Simulation summary

rhombohedral In3Ga3AlAs7 (R3m)
functional: DFT-PBEsol
remark: without LO-TO splitting
highest optical phonon frequency at Γ: 359 cm^-1

HgZn4SSe4 (R3m), -0.5% biaxial strain in the (10-10) plane
functional: hybrid DFT (HSE06)
remark: without LO-TO splitting
highest optical phonon frequency at Γ: 318 cm^-1